DFT results

HISS run on Ag1 Ba2 Cu1 in R3m, no. 160 finished: density of states within about 0.2 eV of the Fermi level = 0.603 states/eV per atom, mean Fermi velocity = 4.409 10⁵ m/s, shear modulus (Hill average) = 7.43 GPa, Young's modulus (Hill average) = 19.27 GPa, elastic constant C11 = 35.67 GPa, elastic constant C12 = 13.84 GPa